First-principles data

Crystal & System & Functional & Remark & E$_a$ for desorption of the gaseous product (Arrhenius, 250 °C) [eV] & log10 of the first-order rate constant for desorption of the gaseous product in s⁻¹ at 250 °C \\
\hline
amorphous SiO2 with 4.1 OH per nm², carrying the product of O-H* + Mo(PhEt)2 → O-Mo(PhEt)(PhEt·H)* & reaction Mo(PhEt)(PhEt·H)* + H2 → MoH(PhEt)* + PhEt·H2, 1.45 nm² supercell, gas pressure 10 Pa & transition-state theory on rev-vdW-DF2//r²SCAN+rVV10 & not checked against measurements; one patch of a glass that a learned potential made; the precursor's own reaction is doubtful; the slab has a lower form; with estimated vibrations & 1.20 & 6.9 \\